Crystal, Space group, Case, Theory, Result
PtPdIn4, "P4/mmm, #123", at the lattice parameters of PtPdSn4, r²SCAN, N(E) within ~0.2 eV of EF 0.395 states/eV per atom
Ir3Pt4, Imm2, on the lattice of Ir3Co4, r²SCAN, average nearest-neighbor distance 2.578 Å; mean distance d_avg of the 12 nearest atoms from the Pt site 2.609 Å